Calculated properties

* short-circuited Ru(0001)/Pca2_1-HfO2(111)/Ru(0001) heterostructure, 6 cation planes thick, hcp Ru strained to fit the film, abrupt single-domain model, polarization counted from cubic fluorite, with 1 O removed for each outermost cation at its top interface, polarized away from the top interface: RPBE on r2SCAN+rVV10 geometries (remark: the same calculation in HSE06 missed its lab check) electron barrier height for polarization directed away from the interface 1.74 eV, n-type Schottky barrier with polarisation pointing towards the interface 2.13 eV, hole injection barrier at the electrode from which the polarization points away 2.82 eV, hole injection barrier at the electrode to which the polarization points 2.43 eV
* (0001)-oriented wurtzite Al0.67Sc0.33N between shorted (111)-oriented platinum electrodes, 8 cation planes thick, ordered alloy with zigzag chains of the rarer cation, fcc Pt strained to fit the film, abrupt single-domain model, with 1 N removed and 1 O added for each outermost cation at its top interface, polarized toward the top interface: PBEsol with a finer k-mesh on r2SCAN+rVV10 geometries (remark: the same calculation in HSE06 missed its lab check; a band edge is near the Fermi level in r2SCAN+rVV10, so carriers may spill into the film) electron barrier height for polarization directed away from the interface 1.27 eV, n-type Schottky barrier with polarisation pointing towards the interface -0.21 eV, hole injection barrier at the electrode from which the polarization points away 1.07 eV, hole injection barrier at the electrode to which the polarization points 2.55 eV
* zero-bias junction of w-Al0.67Sc0.33N(0001) with Ti-terminated TiN(111) on both sides, 8 cation planes thick, ordered alloy with zigzag chains of the rarer cation, rock-salt TiN strained to fit the film, single domain, with In in place of all the outermost cations at its top interface, polarized toward the top interface: HSE06 band edges on the r2SCAN+rVV10 line-up (remark: this method missed its lab check; the electrode is strained by up to 5.6%; an interface reacted) electron barrier height for polarization directed away from the interface 0.83 eV, n-type Schottky barrier with polarisation pointing towards the interface 1.50 eV, hole injection barrier at the electrode from which the polarization points away 3.31 eV, hole injection barrier at the electrode to which the polarization points 2.63 eV
* a shorted capacitor of wurtzite ZnO (0001) between RhAl(110) electrodes, 8 cation planes thick, CsCl-type RhAl strained to fit the film, abrupt single-domain model: LDA on r2SCAN+rVV10 geometries (remark: the same calculation in HSE06 missed its lab check; the electrode is strained by up to 6.0%; carriers spilled into the film in r2SCAN+rVV10, so barriers and fields reflect a pinned band edge, not the interface) electron barrier height for polarization directed away from the interface -1.05 eV, n-type Schottky barrier with polarisation pointing towards the interface -0.05 eV, hole injection barrier at the electrode from which the polarization points away 1.80 eV, hole injection barrier at the electrode to which the polarization points 0.80 eV
* a shorted capacitor of polar (Pca21) Hf0.5Zr0.5O2 (001) on Ti-ended TiN(111) and under Al(111), 8 cation planes thick, ordered alloy, rock-salt TiN and fcc Al strained to fit the film, abrupt single-domain model, polarization counted from cubic fluorite, polarized away from the top interface: r2SCAN+rVV10 (remark: the same calculation in HSE06 missed its lab check; the top electrode is strained by up to 6.9%; an electrode reconstructed; the film became distorted at an interface) electron barrier height for polarization directed away from the interface 1.30 eV, n-type Schottky barrier with polarisation pointing towards the interface 0.38 eV, hole injection barrier at the electrode from which the polarization points away 3.25 eV, hole injection barrier at the electrode to which the polarization points 4.17 eV
* a shorted capacitor of polar (Pca21) Hf0.5Zr0.5O2 (001) on Ti-ended TiN(111) and under Pd(111), 8 cation planes thick, ordered alloy, rock-salt TiN and fcc Pd strained to fit the film, abrupt single-domain model, polarization counted from cubic fluorite, polarized away from the top interface: PBEsol on r2SCAN+rVV10 geometries (remark: the same calculation in HSE06 missed its lab check; the top electrode is strained by up to 5.4%; the film became distorted at an interface) electron barrier height for polarization directed away from the interface 1.86 eV, n-type Schottky barrier with polarisation pointing towards the interface 0.33 eV, hole injection barrier at the electrode from which the polarization points away 2.11 eV, hole injection barrier at the electrode to which the polarization points 3.65 eV
* short-circuited Re(0001)/Pca2_1-ZrO2(001)/Re(0001) heterostructure, 8 cation layers thick, hcp Re strained to match the film, abrupt interfaces, single domain, polarization relative to cubic fluorite: TASK on r2SCAN+rVV10 geometries (remark: the same calculation in HSE06 missed its lab check; the electrode is strained by up to 6.0%) electron barrier height for polarization directed away from the interface 1.68 eV, n-type Schottky barrier with polarisation pointing towards the interface 2.66 eV, hole injection barrier at the electrode from which the polarization points away 3.47 eV, hole injection barrier at the electrode to which the polarization points 2.48 eV
* (0001)-oriented wurtzite Al0.86Sc0.14N between shorted (111)-oriented iridium electrodes, 8 cation monolayers, chemically ordered with zigzag rows of the minor cation, single-domain state, abrupt contacts to fcc Ir strained onto the film: PBEsol on r2SCAN+rVV10 geometries (remark: the same calculation in HSE06 missed its lab check) electron barrier height for polarization directed away from the interface 1.89 eV, n-type Schottky barrier with polarisation pointing towards the interface 2.19 eV, hole injection barrier at the electrode from which the polarization points away 1.52 eV, hole injection barrier at the electrode to which the polarization points 1.22 eV
* polar tetragonal (P4mm) PbZr0.5Ti0.5O3(001) slab between the (001) faces of two short-circuited silver electrodes, 16 cation planes thick, ending in (Zr,Ti)O2 below and PbO above, ordered alloy, fcc Ag strained to fit the film, single domain, polarized toward the top interface: PBEsol on r2SCAN+rVV10 geometries (remark: the same calculation in HSE06 missed its lab check; sensitive to the k-mesh) electron barrier height for polarization directed away from the interface 1.75 eV, n-type Schottky barrier with polarisation pointing towards the interface 1.07 eV, hole injection barrier at the electrode from which the polarization points away 0.65 eV, hole injection barrier at the electrode to which the polarization points 1.33 eV
* (001)-oriented polar orthorhombic Hf0.5Zr0.5O2 (space group Pca2_1) between short-circuited titanium-terminated TiN(111) electrodes, 8 cation planes thick, ordered alloy, rock-salt TiN strained to fit the film, abrupt single-domain model, polarization counted from cubic fluorite, with Hf in place of all the outermost cations at its top interface, polarized away from the top interface: HSE06 band edges on the r2SCAN+rVV10 line-up (remark: this method missed its lab check; the film became distorted at an interface) electron barrier height for polarization directed away from the interface 1.26 eV, n-type Schottky barrier with polarisation pointing towards the interface 0.81 eV, hole injection barrier at the electrode from which the polarization points away 4.48 eV, hole injection barrier at the electrode to which the polarization points 4.93 eV
* short-circuited capacitor of tetragonal P4mm PbTiO3 (001) between a SrO-terminated SrRuO3(001) bottom electrode and a Pt(001) top electrode, 17 cation planes, TiO2-terminated, cubic perovskite SrRuO3 and fcc Pt electrodes strained to the film, abrupt single-domain model, P down after spontaneous switching from P up: RPBE on r2SCAN+rVV10 geometries (remark: the same calculation in HSE06 missed its lab check; carriers spilled into the film in r2SCAN+rVV10, so barriers and fields reflect a pinned band edge, not the interface) electron barrier height for polarization directed away from the interface 0.62 eV, n-type Schottky barrier with polarisation pointing towards the interface -0.30 eV, hole injection barrier at the electrode from which the polarization points away 1.11 eV, hole injection barrier at the electrode to which the polarization points 2.03 eV
* a shorted capacitor of polar (Pca21) HfO2 (001) between W(110) electrodes, 8 cation planes thick, bcc W strained to fit the film, abrupt single-domain model, polarization counted from cubic fluorite, with 1/2 O added and 1/2 H added for each outermost cation at its top interface, polarized toward the top interface: TASK on r2SCAN+rVV10 geometries (remark: the same calculation in HSE06 missed its lab check) electron barrier height for polarization directed away from the interface 2.27 eV, n-type Schottky barrier with polarisation pointing towards the interface 2.56 eV, hole injection barrier at the electrode from which the polarization points away 3.57 eV, hole injection barrier at the electrode to which the polarization points 3.28 eV
* short-circuited Pt/o-Hf0.5Zr0.5O2/Pt heterostructure (polar Pca2_1 phase, all layers (111)-oriented), 6 cation planes thick, ordered alloy, fcc Pt strained to fit the film, abrupt single-domain model, polarization counted from cubic fluorite, with 1/2 H added for each outermost cation at its top interface, polarized away from the top interface: PBEsol on r2SCAN+rVV10 geometries (remark: the same calculation in HSE06 missed its lab check) electron barrier height for polarization directed away from the interface 1.81 eV, n-type Schottky barrier with polarisation pointing towards the interface 2.04 eV, hole injection barrier at the electrode from which the polarization points away 2.20 eV, hole injection barrier at the electrode to which the polarization points 1.97 eV
* (001)-oriented polar orthorhombic ZrO2 (space group Pca2_1) between short-circuited titanium-terminated TiB2(0001) electrodes, thickness 8 cation planes, AlB2-structured TiB2 strained in plane to the ferroelectric, atomically sharp interfaces, monodomain, polarization with respect to the cubic fluorite phase: TASK on r2SCAN+rVV10 geometries (remark: the same calculation in HSE06 missed its lab check; the film became distorted at an interface) electron barrier height for polarization directed away from the interface 0.92 eV, n-type Schottky barrier with polarisation pointing towards the interface 0.45 eV, hole injection barrier at the electrode from which the polarization points away 4.20 eV, hole injection barrier at the electrode to which the polarization points 4.66 eV
* short-circuited Ru(0001)/Pca2_1-Hf0.5Zr0.5O2(111)/Ru(0001) heterostructure, film of 6 cation layers, cation-ordered alloy, lattice-matched hcp Ru, sharp interfaces and one domain, cubic fluorite as the P = 0 reference, first metal plane of the top electrode made of Pt, P down, away from the top interface: RPBE on r2SCAN+rVV10 geometries (remark: the same calculation in HSE06 missed its lab check) electron barrier height for polarization directed away from the interface 2.09 eV, n-type Schottky barrier with polarisation pointing towards the interface 1.84 eV, hole injection barrier at the electrode from which the polarization points away 2.04 eV, hole injection barrier at the electrode to which the polarization points 2.29 eV
* slab of hexagonal wurtzite Al0.86B0.14N(0001) in contact on both sides with the N-terminated surface of short-circuited WN(0001) electrodes, monodomain layer 8 cation planes thick, lower-fraction cation ordered into zigzag chains, abrupt junctions, WN (NiAs prototype) strained to be commensurate with the layer: RPBE on r2SCAN+rVV10 geometries (remark: the same calculation in HSE06 missed its lab check; the electrode is strained by up to 5.5%; an electrode reconstructed) electron barrier height for polarization directed away from the interface 3.75 eV, n-type Schottky barrier with polarisation pointing towards the interface 4.20 eV, hole injection barrier at the electrode from which the polarization points away 0.83 eV, hole injection barrier at the electrode to which the polarization points 0.38 eV
* shorted capacitor of tetragonal (P4mm) BaTiO3 (001) between Ru(0001) electrodes, 11 cation planes thick, ending in TiO2, hcp Ru strained to fit the film, abrupt single-domain model: RPBE on r2SCAN+rVV10 geometries (remark: the same calculation in HSE06 missed its lab check; carriers spilled into the film in r2SCAN+rVV10, so barriers and fields reflect a pinned band edge, not the interface) electron barrier height for polarization directed away from the interface 0.01 eV, n-type Schottky barrier with polarisation pointing towards the interface -0.27 eV, hole injection barrier at the electrode from which the polarization points away 1.87 eV, hole injection barrier at the electrode to which the polarization points 2.15 eV
* short-circuited Pd(110)/Pca2_1-Hf0.5Zr0.5O2(001)/Pd(110) heterostructure, 8-cation-plane slab with ordered cations, fcc Pd epitaxially strained to the slab, atomically abrupt contacts, no domain walls, zero of polarization at cubic fluorite: RPBE on r2SCAN+rVV10 geometries (remark: the same calculation in HSE06 missed its lab check; an electrode reconstructed) electron barrier height for polarization directed away from the interface 2.28 eV, n-type Schottky barrier with polarisation pointing towards the interface 2.76 eV, hole injection barrier at the electrode from which the polarization points away 1.87 eV, hole injection barrier at the electrode to which the polarization points 1.39 eV
* a shorted capacitor of polar (Pca21) Hf0.5Zr0.5O2 (001) between Ta-ended TaN(111) electrodes, 8 cation planes thick, ordered alloy, rock-salt TaN strained to fit the film, abrupt single-domain model, polarization counted from cubic fluorite, with 1/2 F added for each outermost cation at its top interface, polarized toward the top interface: r2SCAN+rVV10 (remark: the same calculation in HSE06 missed its lab check; an electrode reconstructed) electron barrier height for polarization directed away from the interface 1.02 eV, n-type Schottky barrier with polarisation pointing towards the interface 0.79 eV, hole injection barrier at the electrode from which the polarization points away 3.60 eV, hole injection barrier at the electrode to which the polarization points 3.83 eV
* Hf0.5Zr0.5O2(100) thin-film capacitor (tetragonal P42/nmc phase, Ir(110) electrodes, short-circuited), 8 cation planes thick, ordered alloy, clamped to the polar phase's lattice, pseudocubic indices, fourfold axis in the plane along the polar phase's long axis, fcc Ir strained to fit the film, abrupt single-domain model: RPBE on r2SCAN+rVV10 geometries (remark: the same calculation in HSE06 missed its lab check) mean electron SBH of the two contacts 1.75 eV, hole barrier height averaged over both interfaces 2.61 eV
* a shorted capacitor of tetragonal (P4mm) BaTiO3 (001) on SrO-ended SrRuO3(001) and under Pt(001), 17 cation planes thick, ending in TiO2, cubic perovskite SrRuO3 and fcc Pt strained to fit the film, abrupt single-domain model, polarized away from the top interface, reached by spontaneous reversal from the opposite polarity: LDA on r2SCAN+rVV10 geometries (remark: the same calculation in HSE06 missed its lab check; sensitive to spin; a band edge is near the Fermi level in r2SCAN+rVV10, so carriers may spill into the film) electron barrier height for polarization directed away from the interface 0.25 eV, n-type Schottky barrier with polarisation pointing towards the interface -0.01 eV, hole injection barrier at the electrode from which the polarization points away 1.53 eV, hole injection barrier at the electrode to which the polarization points 1.79 eV
* a shorted capacitor of tetragonal (P4mm) BaTiO3 (001) on SrO-ended SrRuO3(001) and under SrO-ended SrMoO3(001), 17 cation planes thick, ending in TiO2, cubic perovskite SrRuO3 and cubic perovskite SrMoO3 strained to fit the film, abrupt single-domain model, polarized away from the top interface: PBEsol with a finer k-mesh on r2SCAN+rVV10 geometries (remark: the same calculation in HSE06 missed its lab check; sensitive to the k-mesh; sensitive to spin; a band edge is near the Fermi level in r2SCAN+rVV10, so carriers may spill into the film) electron barrier height for polarization directed away from the interface 0.19 eV, n-type Schottky barrier with polarisation pointing towards the interface 0.03 eV, hole injection barrier at the electrode from which the polarization points away 1.63 eV, hole injection barrier at the electrode to which the polarization points 1.79 eV
* a shorted capacitor of polar (Pca21) Hf0.5Zr0.5O2 (001) between O-ended RuO2(100) electrodes, 10 cation planes thick, ordered alloy, rutile RuO2 strained to fit the film, abrupt single-domain model, polarization counted from cubic fluorite: RPBE on r2SCAN+rVV10 geometries (remark: the same calculation in HSE06 missed its lab check; sensitive to spin) electron barrier height for polarization directed away from the interface 3.21 eV, n-type Schottky barrier with polarisation pointing towards the interface 1.73 eV, hole injection barrier at the electrode from which the polarization points away 0.92 eV, hole injection barrier at the electrode to which the polarization points 2.40 eV
* short-circuited Ni(110)/Pca2_1-Hf0.5Zr0.5O2(001)/Ni(110) heterostructure, 8-cation-plane slab with ordered cations, fcc Ni epitaxially strained to the slab, atomically abrupt contacts, no domain walls, zero of polarization at cubic fluorite: PBEsol on r2SCAN+rVV10 geometries (remark: the same calculation in HSE06 missed its lab check) n-type Schottky barrier with polarisation pointing towards the interface 2.41 eV, hole injection barrier at the electrode to which the polarization points 1.64 eV
* a shorted capacitor of polar (Pca21) Hf0.5Zr0.5O2 (001) between W(110) electrodes, 8 cation planes thick, ordered alloy, bcc W strained to fit the film, single domain, polarization counted from cubic fluorite, with Ga in place of all the outermost cations and 1/2 O removed for each outermost cation at its top interface, polarized away from the top interface: RPBE on r2SCAN+rVV10 geometries (remark: the same calculation in HSE06 missed its lab check; an interface reacted) electron barrier height for polarization directed away from the interface 2.64 eV, n-type Schottky barrier with polarisation pointing towards the interface 1.82 eV, hole injection barrier at the electrode from which the polarization points away 1.52 eV, hole injection barrier at the electrode to which the polarization points 2.34 eV
* (001)-oriented polar orthorhombic Hf0.5Zr0.5O2 (space group Pca2_1) between short-circuited nitrogen-terminated HfN(111) electrodes, abrupt monodomain MFM stack, ordered alloy of 8 cation layers, rs-HfN strained to the ferroelectric's lattice, P with respect to cubic fluorite: RPBE on r2SCAN+rVV10 geometries (remark: the same calculation in HSE06 missed its lab check; the electrode is strained by up to 5.3%; an electrode reconstructed; sensitive to spin) electron barrier height for polarization directed away from the interface 1.13 eV, n-type Schottky barrier with polarisation pointing towards the interface 0.50 eV, hole injection barrier at the electrode from which the polarization points away 2.99 eV, hole injection barrier at the electrode to which the polarization points 3.62 eV
* a shorted capacitor of wurtzite Al0.67Sc0.33N (0001) on Pt(111) and under Pd(111), 8 cation planes thick, ordered alloy with zigzag chains of the rarer cation, fcc Pt and fcc Pd strained to fit the film, abrupt single-domain model, polarized away from the top interface: TASK on r2SCAN+rVV10 geometries (remark: the same calculation in HSE06 missed its lab check) electron barrier height for polarization directed away from the interface 2.55 eV, n-type Schottky barrier with polarisation pointing towards the interface 2.66 eV, hole injection barrier at the electrode from which the polarization points away 1.39 eV, hole injection barrier at the electrode to which the polarization points 1.28 eV
* shorted capacitor of wurtzite Al0.67Sc0.33N (0001) on Pt(111) and under Zr-ended ZrN(111), 8 cation planes thick, ordered alloy with zigzag chains of the rarer cation, fcc Pt and rock-salt ZrN strained to fit the film, abrupt single-domain model, polarized toward the top interface: LDA on r2SCAN+rVV10 geometries (remark: the same calculation in HSE06 missed its lab check; a band edge may be pinned at the Fermi level) electron barrier height for polarization directed away from the interface 1.34 eV, n-type Schottky barrier with polarisation pointing towards the interface 0.19 eV, hole injection barrier at the electrode from which the polarization points away 1.13 eV, hole injection barrier at the electrode to which the polarization points 2.28 eV
* short-circuited metal-ferroelectric-metal capacitor with (001)-oriented Pca21 Hf0.5Zr0.5O2 and TiC(110) electrodes, 8 cation planes thick, ordered alloy, rock-salt TiC strained to fit the film, single domain, polarization counted from cubic fluorite: HSE06 band edges on the r2SCAN+rVV10 line-up (remark: this method missed its lab check; an electrode reconstructed; an interface reacted) electron barrier height for polarization directed away from the interface 2.19 eV, n-type Schottky barrier with polarisation pointing towards the interface 1.66 eV, hole injection barrier at the electrode from which the polarization points away 3.58 eV, hole injection barrier at the electrode to which the polarization points 4.11 eV
* (001)-oriented polar orthorhombic HfO2 (space group Pca2_1) between short-circuited titanium-terminated TiN(111) electrodes, 8 cation planes thick, rock-salt TiN strained to fit the film, abrupt single-domain model, polarization counted from cubic fluorite, with 1/2 O added for each outermost cation at its top interface, polarized toward the top interface: PBEsol on r2SCAN+rVV10 geometries (remark: the same calculation in HSE06 missed its lab check) electron barrier height for polarization directed away from the interface 0.90 eV, n-type Schottky barrier with polarisation pointing towards the interface 0.78 eV, hole injection barrier at the electrode from which the polarization points away 3.48 eV, hole injection barrier at the electrode to which the polarization points 3.59 eV
* a shorted capacitor of polar (Pca21) Hf0.5Zr0.5O2 (001) between Mo(110) electrodes, 8 cation planes thick, ordered alloy, bcc Mo strained to fit the film, abrupt single-domain model, polarization counted from cubic fluorite, with Al in place of the metal of the electrode's first plane at its top interface, polarized away from the top interface: LDA on r2SCAN+rVV10 geometries (remark: the same calculation in HSE06 missed its lab check; an electrode reconstructed) electron barrier height for polarization directed away from the interface 0.96 eV, n-type Schottky barrier with polarisation pointing towards the interface 1.18 eV, hole injection barrier at the electrode from which the polarization points away 3.02 eV, hole injection barrier at the electrode to which the polarization points 2.81 eV
* shorted capacitor of polar (Pca21) Hf0.5Zr0.5O2 (001) on Ti-ended TiN(111) and under Mo(110), 8 cation planes thick, ordered alloy, rock-salt TiN and bcc Mo strained to fit the film, abrupt single-domain model, polarization counted from cubic fluorite, polarized toward the top interface: RPBE on r2SCAN+rVV10 geometries (remark: the same calculation in HSE06 missed its lab check) electron barrier height for polarization directed away from the interface 0.88 eV, n-type Schottky barrier with polarisation pointing towards the interface 1.47 eV, hole injection barrier at the electrode from which the polarization points away 3.28 eV, hole injection barrier at the electrode to which the polarization points 2.69 eV